First-principles data

compound; space group; theory; result
Ir1 Ru5 Ti6; Immm, orthorhombic; DFT (r2SCAN); "principal component of the electric field gradient at the iridium site 3.85 ×10²¹ V/m²; iridium electric field gradient (EFG) asymmetry parameter 0.14; absolute value of the nuclear quadrupole coupling constant of iridium 76.1 MHz; highest Ir NQR frequency 38.1 MHz"
H6 Ir1 Li3; Pnma, orthorhombic; DFT (r2SCAN); "principal component of the electric field gradient at the iridium site 4.03 ×10²¹ V/m²; iridium electric field gradient (EFG) asymmetry parameter 0.29; absolute value of the nuclear quadrupole coupling constant of iridium 79.6 MHz; highest Ir NQR frequency 40.3 MHz"
Ni1 Pb3 Pt2 Y3; P6̄2m, hexagonal; DFT (r2SCAN); "principal component of the electric field gradient at the platinum site 22.4 ×10²¹ V/m²; platinum electric field gradient (EFG) asymmetry parameter 0.00"
Ba2Sr5Zn; Pbam; DFT (r2SCAN); "principal component of the electric field gradient at the barium site -3.44 ×10²¹ V/m²; barium electric field gradient (EFG) asymmetry parameter 0.35; absolute value of the nuclear quadrupole coupling constant of barium 19.6 MHz; highest Ba NQR frequency 10.0 MHz; principal component of the electric field gradient at the zinc site 1.33 ×10²¹ V/m²; zinc electric field gradient (EFG) asymmetry parameter 0.63"
Au1 Ba2 N1 Zn1; P2₁/m, monoclinic; r2SCAN+rVV10; "principal component of the electric field gradient at the gold site -36.0 ×10²¹ V/m²; gold electric field gradient (EFG) asymmetry parameter 0.72; absolute value of the nuclear quadrupole coupling constant of gold 476 MHz; highest Au NQR frequency 258 MHz"
Fe2 In1 Pt9; P4/mmm, tetragonal; DFT (r2SCAN); principal component of the electric field gradient at the iron site -0.07 ×10²¹ V/m²
Au1 P1 Se1; Pca2₁, orthorhombic; r2SCAN+rVV10; "principal component of the electric field gradient at the gold site 24.1 ×10²¹ V/m²; gold electric field gradient (EFG) asymmetry parameter 0.18; absolute value of the nuclear quadrupole coupling constant of gold 319 MHz; highest Au NQR frequency 160 MHz"
Ag1 Au1 Cs2 H6; I4/mmm, tetragonal; DFT (r2SCAN); "principal component of the electric field gradient at the gold site 87.0 ×10²¹ V/m²; gold electric field gradient (EFG) asymmetry parameter 0.00; absolute value of the nuclear quadrupole coupling constant of gold 1151 MHz; highest Au NQR frequency 576 MHz"
Ti2VPtC; P4/mmm; DFT (r2SCAN); "principal component of the electric field gradient at the platinum site 9.14 ×10²¹ V/m²; platinum electric field gradient (EFG) asymmetry parameter 0.00"
Au6 Ba8 Sr1; R3̄, rhombohedral; r2SCAN+rVV10; "principal component of the electric field gradient at the gold site -4.68 ×10²¹ V/m²; gold electric field gradient (EFG) asymmetry parameter 0.16"
H1 Hg1 P1 Si1; P3m1, trigonal; r2SCAN+rVV10; "principal component of the electric field gradient at the mercury site 5.53 ×10²¹ V/m²; mercury electric field gradient (EFG) asymmetry parameter 0.00; absolute value of the nuclear quadrupole coupling constant of mercury 51.7 MHz; highest Hg NQR frequency 25.9 MHz"
Au1 Cu1 S1; Cmcm, orthorhombic; DFT (r2SCAN); "principal component of the electric field gradient at the gold site -42.1 ×10²¹ V/m²; gold electric field gradient (EFG) asymmetry parameter 0.12"
SnIrTe4; C2/m; r2SCAN+rVV10; "principal component of the electric field gradient at the iridium site 7.27 ×10²¹ V/m²; iridium electric field gradient (EFG) asymmetry parameter 0.32; absolute value of the nuclear quadrupole coupling constant of iridium 144 MHz; highest Ir NQR frequency 72.9 MHz"
Nb3 Pt1 Ta6; P2₁/m, monoclinic; DFT (r2SCAN); "principal component of the electric field gradient at the platinum site 8.76 ×10²¹ V/m²; platinum electric field gradient (EFG) asymmetry parameter 0.05"
Ag3 Pt1; P4/mmm, tetragonal; DFT (r2SCAN); "principal component of the electric field gradient at the platinum site 2.61 ×10²¹ V/m²; platinum electric field gradient (EFG) asymmetry parameter 0.00"
Pt2 Si1 Sn1; Pmmn, orthorhombic; DFT (r2SCAN); "principal component of the electric field gradient at the platinum site -16.8 ×10²¹ V/m²; platinum electric field gradient (EFG) asymmetry parameter 0.14; silicon electric field gradient (EFG) asymmetry parameter 0.00"
Ba3SrNi; Cc; r2SCAN+rVV10; "principal component of the electric field gradient at the strontium site -3.11 ×10²¹ V/m²; strontium electric field gradient (EFG) asymmetry parameter 0.20; absolute value of the nuclear quadrupole coupling constant of strontium 22.9 MHz; highest Sr NQR frequency 3.81 MHz; principal component of the electric field gradient at the nickel site -1.80 ×10²¹ V/m²; nickel electric field gradient (EFG) asymmetry parameter 0.33"
Au1 Ce1 Fr1 Te3; Cmcm, orthorhombic; r2SCAN+rVV10; "principal component of the electric field gradient at the gold site -5.05 ×10²¹ V/m²; gold electric field gradient (EFG) asymmetry parameter 0.18; absolute value of the nuclear quadrupole coupling constant of gold 66.8 MHz; highest Au NQR frequency 33.6 MHz"
Au6 Ba1 Mg12; R3̄m, rhombohedral; DFT (r2SCAN); "principal component of the electric field gradient at the gold site -8.04 ×10²¹ V/m²; gold electric field gradient (EFG) asymmetry parameter 0.06"
Mg1 Pt6 W1; Fm3̄m, cubic; DFT (r2SCAN); "principal component of the electric field gradient at the platinum site -7.60 ×10²¹ V/m²; platinum electric field gradient (EFG) asymmetry parameter 0.40"
Fe1 Ir4 Zn2 Zr1; P4/mmm, tetragonal; DFT (r2SCAN); "principal component of the electric field gradient at the iridium site -3.97 ×10²¹ V/m²; iridium electric field gradient (EFG) asymmetry parameter 0.59; absolute value of the nuclear quadrupole coupling constant of iridium 78.2 MHz; highest Ir NQR frequency 41.3 MHz"
Ir2 Mg1 Nb1; P4/mmm, tetragonal; DFT (r2SCAN); "principal component of the electric field gradient at the iridium site 12.1 ×10²¹ V/m²; iridium electric field gradient (EFG) asymmetry parameter 0.00; absolute value of the nuclear quadrupole coupling constant of iridium 239 MHz; highest Ir NQR frequency 120 MHz"
Ce1 Ir1 Si2; Cmcm, orthorhombic; DFT (r2SCAN); "principal component of the electric field gradient at the iridium site -3.80 ×10²¹ V/m²; iridium electric field gradient (EFG) asymmetry parameter 0.85; absolute value of the nuclear quadrupole coupling constant of iridium 74.9 MHz; highest Ir NQR frequency 41.8 MHz"
Au8 Pd1 Y2; Immm, orthorhombic; DFT (r2SCAN); principal component of the electric field gradient at the palladium site -2.35 ×10²¹ V/m²